Computed values

Formula  Symmetry  Case  Theory  Remark  Migration barrier (within the (001) plane) [eV]  Upper bound on the migration barrier (in all three dimensions) [eV]  Top of the highest hop in which the guest moves (above the lowest guest-vacancy pair) [eV]
TiB2  #191  vacancy-assisted Cu migration, substituting for Ti, as a complex with a vacant Ti site  DFT (r2SCAN)  not checked against measurements; an upper bound; activation energies built on it missed their lab check  4.70  8.70  0.57